Computed values

SnGe3STe3 (space group Pm)
functional: AM05
formation energy per atom: -0.15 eV per atom

Al1 Cu2 Ni3 (space group No. 164)
functional: LDA
remark: doubtful: it includes the strain energy of another functional's geometry
formation energy per atom: -0.27 eV per atom

Ba1 Bi2 In3 (space group No. 12)
functional: HSE06
remark: doubtful: it includes the strain energy of another functional's geometry
formation energy per atom: -0.36 eV per atom

NiV2Se6 (space group C2/m)
functional: r2SCAN+D3(BJ)
formation energy per atom: -0.60 eV per atom

MnFePd4Al8 (space group P2/m)
functional: PET-OMat-S (machine-learned potential)
formation energy per atom: -0.62 eV per atom

Ag1 Ga1 S1 Se1 (space group No. 7)
functional: r2SCAN
formation energy per atom: -0.59 eV per atom

LaAuAl3Ga3 (space group P4mm)
functional: LDA
remark: doubtful: it includes the strain energy of another functional's geometry
formation energy per atom: -0.46 eV per atom

Li5 O5 Sb1 (space group No. 12)
functional: HSE06
formation energy per atom: -1.97 eV per atom

Ge3 Mg2 O8 (space group No. 186)
functional: SevenNet-l3i5 (machine-learned potential)
formation energy per atom: -1.98 eV per atom

Ag5 Mg5 Sr2 (space group No. 47)
functional: PBEsol
formation energy per atom: -0.22 eV per atom

Ag1 La2 Si3 (space group No. 187)
functional: HSE06
remark: doubtful: it includes the strain energy of another functional's geometry
formation energy per atom: -0.65 eV per atom

C1 N6 Nb4 Ta3 (space group No. 107)
functional: r2SCAN+SOC
formation energy per atom: -1.06 eV per atom

Li3 O4 Sb1 (space group No. 13)
functional: PBEsol
formation energy per atom: -1.96 eV per atom

N1 Nb1 Zr1 (space group No. 129)
functional: r2SCAN+rVV10
formation energy per atom: -1.32 eV per atom

MnP-type MoAs
functional: PBEsol
formation energy per atom: -0.29 eV per atom

Au1 N1 Sr2 (space group No. 160)
functional: optB88-vdW
remark: doubtful: it includes the strain energy of another functional's geometry
formation energy per atom: -0.97 eV per atom

Ce4 Cl4 Se3 Te1 (space group No. 107)
functional: PBEsol
formation energy per atom: -1.89 eV per atom

Ge3 Sn1 Y3 (space group No. 63)
functional: SG4
formation energy per atom: -0.92 eV per atom

parkerite-type Rh3Bi2Se2
functional: optB86b-vdW
remark: doubtful: it includes the strain energy of another functional's geometry
formation energy per atom: -0.32 eV per atom

Co2Os2Ga (space group Cm)
functional: WC
remark: doubtful: it includes the strain energy of another functional's geometry
formation energy per atom: 0.08 eV per atom

Hg1 S2 Zr1 (space group No. 15)
functional: MACE-MPA-0 (machine-learned potential)
remark: doubtful
formation energy per atom: -1.13 eV per atom

TaNb2 (space group I4/mmm)
functional: r2SCAN+SOC
formation energy per atom: 0.00 eV per atom

Te1 Zn1 (space group No. 59)
functional: BEEF-vdW
remark: doubtful: it includes the strain energy of another functional's geometry
formation energy per atom: -0.38 eV per atom
measured: Te1 Zn1 (F-43m): formation enthalpy -117.57 kJ/mol

Ba4Cu3AuAs4 (space group Imm2)
functional: MACE-MPA-0 (machine-learned potential)
formation energy per atom: -0.80 eV per atom

Ag3 Ba1 Ca1 O6 Sr1 (space group No. 8)
functional: r2SCAN
formation energy per atom: -1.63 eV per atom

GeSiS3 (space group P21/c)
functional: rVV10
formation energy per atom: -0.62 eV per atom

Br1 I1 Nb1 Se2 (space group No. 2)
functional: MACE-MPA-0+D3(BJ) (machine-learned potential)
formation energy per atom: -0.86 eV per atom

Mg1 P1 Se3, two-dimensional structure
functional: HSE06
formation energy per atom: -0.72 eV per atom

Hf1 Ir1 W3 Zr1 (space group No. 160)
functional: MACE-MPA-0 (machine-learned potential)
formation energy per atom: -0.33 eV per atom

Pd3Si4 (space group C2/m)
functional: r2SCAN-L
remark: doubtful: it includes the strain energy of another functional's geometry
formation energy per atom: -0.19 eV per atom

Ga1 Mg3 Pd1 (space group No. 59)
functional: HSE06
remark: doubtful: it includes the strain energy of another functional's geometry
formation energy per atom: -0.45 eV per atom

Sr4MgIn3 (space group R-3m)
functional: mBEEF
remark: doubtful: it includes the strain energy of another functional's geometry
formation energy per atom: -0.40 eV per atom